First-principles data

According to HISS, a (110)-oriented surface of RuNb₅ (space group P4/mmm, #123) (9.1 Å thin film) has a N(E) within ~0.2 eV of EF of 0.842 states/eV per atom.

According to r2SCAN+rVV10, the (110) surface of NaLi2AsO4 (space group Pmn21) (8.4 Å film) has an E_vac − E_CBM of 1.0 eV.

According to DFT (LDA), a (101)-oriented surface of Zn₄Cu₄Ca (space group I4/m, #87) (3.8 Å thin film) has an E_vac − EF of 4.2 eV.

According to HISS, BiCu₃O₄ (space group Pm-3n, #223) has a N(E) within ~0.4 eV of EF of 0.315 states/eV per atom.